Calculated properties

formula	symmetry	theory	density of states within about 0.4 eV of the Fermi energy [states/eV per atom]
monoclinic Zr₂WMoS₈	No. 6	rVV10	0.603